amorphous SiO2 with 4.1 OH per nm², trimethylaluminium adsorbed on a full inhibitor layer of bis(dimethylamino)dimethylsilane (bound by SiMe2(NMe2)2 + H* → SiC4H12N* + C2H7N; 2.1 per nm²), 1.45 nm² cell | transition-state theory on ωB97M-V//r2SCAN+rVV10 (remark: not checked against measurements; one patch of a glass that a learned potential made; the slab has a lower form; with estimated vibrations) | Arrhenius parameter E_a of molecular desorption at 250 °C: 1.26 eV | base-10 logarithm of the rate constant for desorption of the intact molecule in s⁻¹ at 150 °C: 3.8 | base-10 logarithm of the rate constant for desorption of the intact molecule in s⁻¹ at 250 °C: 6.7 | base-10 logarithm of the rate constant for desorption of the intact molecule in s⁻¹ at 350 °C: 8.6
O-covered TiN(111) (1 ML O in the sites the next N layer would occupy), 1/3 of the O carrying H, dicarbonyl(cyclopentadienyl)(ethyl)ruthenium adsorbed, lateral cell area: 0.93 nm² | transition-state theory on r2SCAN+rVV10 (remark: not checked against measurements) | Arrhenius parameter E_a of molecular desorption at 250 °C: 0.85 eV | log10(A_des / s⁻¹) for molecular desorption at 250 °C: 18.2 | base-10 logarithm of the rate constant for desorption of the intact molecule in s⁻¹ at 150 °C: 8.1 | base-10 logarithm of the rate constant for desorption of the intact molecule in s⁻¹ at 250 °C: 10.1 | base-10 logarithm of the rate constant for desorption of the intact molecule in s⁻¹ at 350 °C: 11.4 | base-10 logarithm of the rate constant for desorption of the intact molecule in s⁻¹ at 450 °C: 12.3
bare Ru(0001) slab, bis(ethylcyclopentadienyl)ruthenium adsorbed on a full inhibitor layer of pyridine (bound by pyridine → pyridine*; 2.5 per nm²), less one molecule per cell,, lateral cell area: 1.57 nm² | transition-state theory on optB88-vdW//r2SCAN+rVV10 (remark: not checked against measurements; with estimated vibrations) | Arrhenius parameter E_a of molecular desorption at 250 °C: 1.24 eV | base-10 logarithm of the rate constant for desorption of the intact molecule in s⁻¹ at 150 °C: 3.5 | base-10 logarithm of the rate constant for desorption of the intact molecule in s⁻¹ at 250 °C: 6.3 | base-10 logarithm of the rate constant for desorption of the intact molecule in s⁻¹ at 350 °C: 8.2
amorphous Si3N4 film surface with NH2 and NH site densities of 4.3 and 4.3 nm⁻², respectively, (cyclopentadienyl)tris(dimethylamido)hafnium adsorbed on a full inhibitor layer of benzenethiol (bound by PhSH + NH2* → C6H5S* + NH3; 3.4 per nm²), less one molecule per cell,, lateral cell area: 1.16 nm² | transition-state theory on HSE06-D3(BJ)//r2SCAN+rVV10 (remark: not checked against measurements; one patch of a glass that a learned potential made; the slab has a lower form; with estimated vibrations) | Arrhenius parameter E_a of molecular desorption at 250 °C: 0.80 eV | base-10 logarithm of the rate constant for desorption of the intact molecule in s⁻¹ at 150 °C: 9.5 | base-10 logarithm of the rate constant for desorption of the intact molecule in s⁻¹ at 250 °C: 11.4 | base-10 logarithm of the rate constant for desorption of the intact molecule in s⁻¹ at 350 °C: 12.6